Calculations on the (10$\bar{1}$0) face of 2H-aluminum nitride (16.2 Å thick) with PET-OMat-S (machine-learned potential) yield a surface energy γ of 2.17 J m⁻².
With PET-OMat-S (machine-learned potential), we obtain for the (001) face of monoclinic TiGeSi (space group C2/c, no. 15) (8.6 Å thick) a surface energy γ of 1.47 J m⁻².
With LDA, we obtain for the (100) surface of TiMoCu2 (space group Pmn21) (8.8 Å film) (remark: doubtful: it includes the strain energy of another functional's geometry) a surface energy γ of 2.10 J m⁻².
With LDA, we obtain for the (11-20) surface of Al2CO (space group P-6m2) (8.6 Å film) (remark: doubtful: it includes the strain energy of another functional's geometry) a surface energy γ of 1.47 J m⁻².
With SevenNet-0 (machine-learned potential), we obtain for the (11$\bar{2}$0) face of rhombohedral perovskite LAO (5.4 Å thick) a surface energy γ of 1.07 J m⁻².
Calculations on the (110) face of thortveitite-type cadmium pyroarsenate (10.9 Å thick) with PBEsol yield a surface energy γ of 0.48 J m⁻².
Calculations on the (11-20) surface of NiFe (space group R-3m) (6.2 Å film) with PET-OMat-S (machine-learned potential) yield a surface energy γ of 2.34 J m⁻².
With r2SCAN, we obtain for the (0001) face of ilmenite-type cobalt(II) titanate (9.3 Å thick) a surface energy γ of 0.95 J m⁻².
As measured, ZrO2 (monoclinic, P21/c) has a mean surface energy of 1.9 J/m² (surface enthalpy, derived from calorimetric data). Calculations on the (110) face of anatase-type zirconium dioxide (4.2 Å thick) with PET-OMat-S+D3(BJ) (machine-learned potential) yield a surface energy γ of 1.93 J m⁻².
With PBEsol, we obtain for the (100) face of orthorhombic Rb$_{4}$PCl (space group Pmn2$_{1}$, no. 31) (8.0 Å thick) a surface energy γ of 0.21 J m⁻².
Calculations on the (110) face of tetragonal ZrTiN$_{2}$ (space group P4/mmm, no. 123) (6.7 Å thick) with PBE yield a surface energy γ of 1.22 J m⁻².
With PBEsol, we obtain for the (001) face of tetragonal ScInN$_{2}$ (space group I4$_{1}$/amd, no. 141) (6.8 Å thick) a surface energy γ of 1.11 J m⁻².
Calculations on the (110) face of tetragonal Nb$_{2}$RuPt (space group P4/mmm, no. 123) (8.1 Å thick) with rev-vdW-DF2 (remark: doubtful: it includes the strain energy of another functional's geometry) yield a surface energy γ of 2.64 J m⁻².
Calculations on the (110) surface of thortveitite-type Mg2As2O7 (space group C2/m) (10.3 Å film) with r2SCAN (remark: doubtful: it includes the strain energy of another functional's geometry) yield a surface energy γ of 0.63 J m⁻².
Calculations on the (110) face of orthorhombic sodium triselenide (space group Cmc2$_{1}$, no. 36) (17.3 Å thick) with PBEsol yield a surface energy γ of 0.22 J m⁻².
With PBEsol, we obtain for the (11$\bar{2}$0) face of trigonal GaAlP$_{2}$ (space group P3m1, no. 156) (9.7 Å thick) (remark: doubtful: it includes the strain energy of another functional's geometry) a surface energy γ of 0.87 J m⁻².
When Fe (phase not stated) is measured, the mean surface energy is 2 J/m² (at elevated temperature). Calculations on the (111) face of cubic iron (space group Fm$\bar{3}$m, no. 225) (5.9 Å thick) with PET-MAD-S 1.6 (machine-learned potential) yield a surface energy γ of 3.04 J m⁻².
Calculations on the (100) face of orthorhombic Ta$_{2}$AsP (space group Imm2, no. 44) (5.0 Å thick) with r2SCAN (remark: doubtful: it includes the strain energy of another functional's geometry) yield a surface energy γ of 2.58 J m⁻².
Calculations on the (010) face of monoclinic magnesium metavanadate (space group C2/m, no. 12) (6.9 Å thick) with PBEsol yield a surface energy γ of 0.49 J m⁻².
Calculations on the (100) face of orthorhombic AgCuAl$_{2}$ (space group Imm2, no. 44) (8.7 Å thick) with r2SCAN (remark: doubtful: it includes the strain energy of another functional's geometry) yield a surface energy γ of 1.07 J m⁻².
Calculations on the (001) surface of HfZrO4 (space group P21) (5.2 Å film) with SevenNet-l3i5 (machine-learned potential) yield a surface energy γ of 1.81 J m⁻².
With PET-MAD-S 1.6 (machine-learned potential), we obtain for the (010) face of orthorhombic VW$_{2}$Ge$_{2}$Si$_{4}$ (space group Fmmm, no. 69) (8.0 Å thick) a surface energy γ of 1.81 J m⁻².
Calculations on the (010) face of aragonite-type lead carbonate (10.5 Å thick) with PBE yield a surface energy γ of 0.31 J m⁻².
With r2SCAN, we obtain for the (100) face of tetragonal In$_{2}$AlSb$_{3}$ (space group I$\bar{4}$m2, no. 119) (9.1 Å thick) a surface energy γ of 0.50 J m⁻².
Calculations on the (11$\bar{2}$0) face of rhombohedral B$_{2}$CS (space group R3m, no. 160) (7.2 Å thick) with PBEsol yield a surface energy γ of 1.32 J m⁻².
Calculations on the (10$\bar{1}$0) face of hcp ruthenium (11.7 Å thick) with PBEsol yield a surface energy γ of 3.40 J m⁻².
Calculations on the (010) face of orthorhombic TaMo (space group Cmmm, no. 65) (11.5 Å thick) with PBEsol yield a surface energy γ of 2.82 J m⁻².
With PBEsol, we obtain for the (010) face of orthorhombic Ta$_{3}$CN$_{2}$ (space group Ama2, no. 40) (13.5 Å thick) a surface energy γ of 3.82 J m⁻².
Calculations on the (100) face of tetragonal SnGeO$_{4}$ (space group P$\bar{4}$2$_{1}$m, no. 113) (6.9 Å thick) with PBEsol yield a surface energy γ of 1.10 J m⁻².
Calculations on the (0001) face of rhombohedral antimony (space group R$\bar{3}$m, no. 166) (3.7 Å thick) with LDA (remark: doubtful: it includes the strain energy of another functional's geometry) yield a surface energy γ of 0.33 J m⁻².
With PET-MAD-S 1.6 (machine-learned potential), we obtain for the (010) face of monoclinic KO$_{3}$Cl (16.8 Å thick) a surface energy γ of 0.24 J m⁻².
Calculations on the (11$\bar{2}$0) face of hexagonal AuAg (space group P$\bar{6}$m2, no. 187) (10.1 Å thick) with SevenNet-0 (machine-learned potential) yield a surface energy γ of 0.85 J m⁻².